Simulation summary

| compound | space group | system | method | remark | result |
|---|---|---|---|---|---|
| β-Ga₂O₃ | C2/m | Be_Ga–Si_Ga center, charge +1, spin 1/2, on the Ga site with 4 O at a mean 1.84 Å and the Ga site with 4 O at a mean 1.84 Å, about Cs symmetry, nucleus: Ga with 4 O at 1.83 to 1.87 Å, 3.37 Å from the atom with the most spin, mean of 2 alike | hybrid DFT (HSE06) | the isotropic part lacks core polarization | ⁶⁹Ga isotropic hyperfine coupling -2.85 MHz; dipolar hyperfine coupling T(⁶⁹Ga) (A∥ = A_iso + 2T) 0.42 MHz |
| hydroxylated α-Al₂O₃ (0001) with a bridging OH density of 15.3 nm⁻² | - | reaction O-H* + Ge(NMe2)4 → O-Ge(NMe2)3* + HNMe2 (first ligand exchange), A_cell = 1.37 nm² | RPBE//r²SCAN+rVV10 | r2SCAN+rVV10 missed its lab check on barriers | energy barrier, largest rise from a minimum to a saddle point 2.71 eV; ΔETS (vs. separated reactants) 3.28 eV; reverse barrier, largest rise from a minimum to a saddle 2.14 eV; maximum rise in energy from any state to a later one on the full reaction and desorption profile 3.28 eV |
| diamond-cubic Ge | Fd-3m | interstitial vanadium (V, which isn't a vacancy), at the measured lattice, charge +2, spin 3/2, about Td symmetry, nucleus: Ge with 4 Ge at 2.45 to 2.52 Å and 1 V at 2.86 Å, 2.86 Å from the atom with the most spin, mean of 6 alike | hybrid DFT (HSE06) | the isotropic part lacks core polarization | smallest-magnitude principal value of the ⁷³Ge hyperfine tensor 0.80 MHz; ⁷³Ge hyperfine principal value A2 (ordered by magnitude) 1.47 MHz; ⁷³Ge A-tensor eigenvalue of largest magnitude -2.03 MHz |
| Ru | Fm-3m | under a constant hydrostatic pressure of 8 GPa, in shear on (111) along [11-2], other stresses relaxed, stress and strain counted from the hydrostatic state | DFT (r2SCAN) | - | ε⊥ (normal to the slip plane) at shear strain γ = 1.4% 0.0 %; ε⊥ (normal to the slip plane) at shear strain γ = 3.5% 0.1 %; ε⊥ (normal to the slip plane) at shear strain γ = 7% 0.2 % |
| solid Co(C13H19N2)2 (C13H19N2 has SMILES CC(C)N=c1cccccc1[N-]C(C)C) | - | molecular crystal, space group P-1, 2 formula units per primitive cell | rev-vdW-DF2 | - | mass density 1.288 g cm⁻³ |
| InGaZnO₄ in the amorphous phase | - | In atom (bonded to 6 O; 3.74 Å from the defect) at an O vacancy holding one H (charge -1; as H on metal; the missing O was bonded to 3 In and 1 Zn; nearest metals In at 2.1 Å, In at 2.1 Å, In at 2.4 Å, Zn at 2.4 Å and Zn at 3.0 Å) | DFT (r2SCAN) | not checked against measurements; a learned potential made the glass; it may ionize in a larger cell; metals trap two of the electrons, and in HSE06 such forms are almost never as stable as charge +1; without the cell's charged background, about 0.2 eV higher per unit of positive charge; with the core hole its sign may differ | initial-state ΔBE(In 1s) vs. the In mean in the defect-free film 0.28 eV; initial-state indium 1s core-electron binding energy minus that of the same atom without the defect -0.03 eV |
| unsupported 6-cation-layer (001) slab cleaved from ferroelectric o-ZrO₂ (Pca21) | - | polar axis along c, 1×2 supercell (53 Å²) with 2 OH⁻ adsorbed on the positive surface and 2 H⁺ on the negative surface, 2 Sm substituting for Zr and 1 oxygen vacancy, dopants in the outermost cation layer of the negative polar surface | PBEsol on r²SCAN+rVV10 geometries | not checked against measurements | ΔE_sol for host + bixbyite Sm₂O₃ → Sm-doped host + monoclinic ZrO₂ -0.498 eV per Sm |
| dissociation of adsorbed cyclo[CH(SiCl₃)CHCHCHCH] into cyclo[CH(SiCl₂)CHCHCHCH]* and Cl* on Si/Ti-terminated Ti₅Si₃(0001) | - | - | r²SCAN+rVV10//rev-vdW-DF2 | not checked against measurements; run without spin, with rev-vdW-DF2's change with spin added; the program warned about an electronic state | reaction energy with each species adsorbed separately -2.84 eV |
| 4H-CSi | - | Cl_C–Ga_Si center, 4H polytype, charge +1, spin 1/2, on the hexagonal site of C and the hexagonal site of Si, about Cs symmetry, nucleus: Si with 4 C at 1.87 to 1.90 Å, 3.15 Å from the atom with the most spin, mean of 2 alike | PBEsol on HSE06 geometries | the isotropic part lacks core polarization | isotropic HFCC of ²⁹Si -27.0 MHz; ²⁹Si anisotropic HFCC A_aniso (A∥ = A_iso + 2A_aniso) -1.41 MHz |
| Al₃Ir | P6₃/mmc | suspended (112̄0)-oriented film, 1.07 nm in thickness,, number of atomic layers: 5, T: 300 K, transport axis: [11̄00] | RPBE on rescaled r²SCAN geometries | not checked against measurements | ballistic conductance per unit width 6.00 G₀/nm; ballistic Landauer conductance per cross-sectional area G/A 0.431 ×10¹⁵ S/m²; per-area ballistic conductance ratio (G/A)/(G/A)_bulk 1.69; σ/σ_bulk in the constant relaxation time approximation with τ = τ_bulk 1.63 |
| InP | F4̄3m | Te_P at the P core of the 90° Shockley partial dislocation, Burgers vector 1/6⟨112⟩, line along ⟨110⟩, glide plane (111), core structure: glide set, with the double-period reconstruction, one defect per 16.7 Å of line | HSE06 on r²SCAN geometries | not checked against measurements; includes the potential of a charged line, which depends on the cell | charge transition level ε(+1/-1) at the dislocation core, relative to the bulk VBM 0.92 eV |
| SiO₂-covered Si₃N₄ | - | N atom (bonded to 2 Si at 1.73 to 1.79 Å and 1 Sb at 2.07 Å; bonded to the added Sb; 5.0 Å into the amorphous Si3N4 from the other interface) at a Si dangling bond (backed by three N) with Sb in place of the Si (charge +1; spin moment 1 μB; 6.7 Å into the amorphous Si3N4 from the interface) in a stack | r²SCAN ΔSCF on HSE06 geometries | atoms' shifts narrowly missed their lab check; one small model of the interface; the mean of any spin-split line | N 1s core-level shift relative to the same atom in the defect-free structure 0.09 eV |
| product complex of the gas-phase ligand exchange Nb((CH3)3CN)(N(CH3)2)3 + AlH(CH3)2 → NbH((CH3)3CN)(N(CH3)2)2 + Al(N(CH3)2)(CH3)2 | - | spin-zero state | PBE0-D3(BJ)//ωB97X-D3(BJ) | not checked against measurements | relative enthalpy at 298 K (vs. separated reactants) -184.5 kJ/mol |
| clean InAs(001)-β2(2×4) | - | reaction PH3(g) → PH2* + H* (dissociative adsorption; PH2 goes to the In atom and H to the As atom) at a threefold atom at the trench's edge and the dimer atom that it bears (bare In and bare As), in-plane supercell area 2.96 nm² | r²SCAN+rVV10 | not checked against measurements | ΔE_ads before reaction (negative if bound) -0.67 eV; energy change on going from the separated reactants to the product -0.60 eV |
| amorphous ZrO2 | - | one triplet O2 molecule, at one cell's lowest site, centred 2.18 Å from the nearest atom of the undisturbed glass, closest contact O to O 2.39 Å | r²SCAN+rVV10 | not checked against measurements; a learned potential made the glass; the search can miss sites where the gas takes an electron or reacts | insertion energy (from the gas phase, negative when bound) 0.67 eV; ZPE correction to the solution energy 0.05 eV |
| cubic O₃Y₂ | Ia3̄ | Ni_Y, Y site with 6 O ligands, mean bond length 2.28 Å, net spin moment 2 μB when the charge is -1 and 1 μB when it is -2, metastable geometry at charge -1 | HISS | such values missed their lab check | vertical photoionization energy for electron emission from charge state -2 2.96 eV |
| amorphous 2:1:3 indium-gallium-zinc oxide | - | Ga atom (with a share of the trapped electrons; neighbours O at 1.91, 1.92 and 1.99 Å; nearest metal Zn at 2.59 Å; 1.39 Å from the defect) at an O vacancy (charge 0; the missing O was bonded to 1 Ga and 2 Zn; nearest metals Ga at 1.4 Å, Zn at 1.5 Å, Zn at 2.1 Å, Zn at 3.1 Å and In at 3.5 Å) | HSE06 on r²SCAN geometries | such values missed their lab check; a learned potential made the glass | gallium-71 quadrupolar coupling C_Q -24.2 MHz; asymmetry parameter η of the electric field gradient tensor 0.69 |
| a single Ta adatom at a close-packed step of Nb(110) | - | - | transition-state theory on PBEsol | the same calculation in r2SCAN+rVV10 missed its lab check on barriers | edge-diffusion jump rate per path along the base of the step at 25 °C 23000 s⁻¹; edge-diffusion jump rate per path along the base of the step at 100 °C 870000 s⁻¹; edge-diffusion jump rate per path along the base of the step at 250 °C 5.6e+07 s⁻¹; edge-diffusion jump rate per path along the base of the step at 400 °C 5.6e+08 s⁻¹ |
| amorphous 2:1:2 indium-gallium-zinc oxide | - | Ga atom (neighbours O at 1.90, 1.91, 1.93, 1.94 and 2.04 Å; nearest metal Zn at 3.06 Å), sample 7, generated by quenching, no defect introduced | HSE06 ΔSCF on r²SCAN geometries | not checked against measurements; a learned potential made the glass | Ga 2p binding energy relative to the average for gallium in the defect-free film -0.41 eV |
| Al substituting for Si at the coincidence interface of Si-terminated NiSi2(111) with Ti-terminated TiN(111) | - | one solute atom per 0.88 nm², matched at 7:12 surface cells, rotated by 10.9°, TiN strained by -2.8% and -2.8% | RPBE | the same calculation in r2SCAN missed its lab check; an idealized interface, with no sites tried inside the TiN; the conductor would break within itself first | ΔW_sep per solute atom (Rice-Wang), solute on the NiSi₂ fracture surface, negative for embrittlement 0.09 eV |
| cubic O₃Sc₂ | - | Zr_Sc–v_O center, energetically preferred configuration in each charge state | hybrid DFT (HSE06) | not checked against measurements | lowest principal elastic dipole moment at charge -1 and EF = Ev (positive sign: defect expands the lattice) 2.6 eV; intermediate principal value of the elastic dipole tensor (positive = expansive) for charge state -1, Fermi level at the VBM 3.8 eV; maximum eigenvalue of the elastic dipole tensor Pij for q = -1 and EF = E_VBM (positive = expansive) 7.1 eV |
| O monomer on Re(0001) | - | - | transition-state theory on r²SCAN+rVV10 | this method missed its lab check on barriers | rate constant k_hop(25 °C) per path, easiest direction 0.0069 s⁻¹; rate constant k_hop(100 °C) per path, easiest direction 7.8 s⁻¹; rate constant k_hop(250 °C) per path, easiest direction 23000 s⁻¹; rate constant k_hop(400 °C) per path, easiest direction 2e+06 s⁻¹ |
| Al(CH3CH(CH2)CH3)2Cl adsorbed on Al/Cu-terminated θ-CuAl2(101) | - | - | r²SCAN+rVV10//rev-vdW-DF2 | the same calculation in rev-vdW-DF2 missed its lab check on binding energies | free energy of adsorption with harmonic vibrational contributions at 200 °C and 10 Pa -0.33 eV; free energy of adsorption with harmonic vibrational contributions at 300 °C and 10 Pa -0.04 eV; free energy of adsorption with harmonic vibrational contributions at 400 °C and 10 Pa 0.24 eV |
| ScF₃(100) (6-fold coordinated site) | - | reaction Sc(CO)* + CO(g) → Sc(CO)2* at a top Sc atom (originally bonded to 6 F), 1.62 nm² slab cell | ωB97M-V//r²SCAN+rVV10 | not checked against measurements; a state may be metastable | ligand uptake energy (negative = exothermic) 0.38 eV |